Calculated properties

crystal  space group  case  method  result  measured
wurtzite cadmium telluride(10-10) surface  P63mc  4.0 Å film  HSE06@PBE  IP 5.73 eV  CdTe (F-43m): ionisation energy 5.8 eV
Sc2Nb2AuAg  Cm  -  GGA-PBE  frequency of the lowest Γ-point optical mode (negative values denote imaginary frequencies) 61.63 cm^-1  -
TiNbAl6  P4/mmm  tin on the aluminum site (next to 8 Al and 4 Nb), 1 in 24  TPSS  DOS within ~0.4 eV of E_F 0.298 states/eV per atom  -
B3N2P  P3m1  S substituting for P, 1 in 4  GGA-PBEsol  DOS within ~0.4 eV of E_F 0.088 states/eV per atom  -
ZrTiO2  P321  -  GGA-PBE  formation energy per atom -2.59 eV/atom  -
CsAgF3(100) surface  I4/mcm  9.5 Å film  r²SCAN  average nearest-neighbour interatomic distance 2.251 Å; vertical distance between the film's topmost and bottommost nuclei 8.959 Å; minimum interatomic distance 2.003 Å  -
HfSiS  P4/nmm  titanium on the hafnium site, under -1% of biaxial strain in the (001) plane, 1 in 8  GGA-PBEsol  cell parameter a 3.468 Å; lattice constant c 7.949 Å; avg. dopant–NN distance (9 neighbors) 2.654 Å; ΔV/V (per-atom volumes) -0.652 %  -
ScTaO4 (scandium tantalate)  Cmmm  (100)-oriented surface, 10.1 Å film  GGA-PBE  calculated band gap 0.25 eV  -
FeB4 (iron tetraboride)  Pnnm  (010)-oriented surface, 7.9 Å film  r²SCAN  net spin moment 0.11 Bohr magnetons per atom  -
Ta4Zn5  I4/mmm  neutral tantalum-site vacancy, 27-atom cell, Ta-rich  PET-OMat-S (machine-learned potential)  defect formation enthalpy ΔH_f 2.21 eV  -
cooperite (platinum(II) sulfide)  -  (101)-oriented surface, 9.0 Å film  GGA-PBEsol  average nearest-neighbour interatomic distance 2.261 Å; vertical distance between the film's topmost and bottommost nuclei 7.387 Å; minimum interatomic distance 2.221 Å  -
GaP (gallium phosphide)  R-3m  -  LDA  cell parameter a 3.798 Å; lattice constant c 18.91 Å; density 4.247 g/cm³; average nearest-neighbour interatomic distance 2.273 Å; minimum interatomic distance 2.197 Å  GaP (cubic -43m, F-43m): density 4130 kg/m³, or 4.13 g/cm³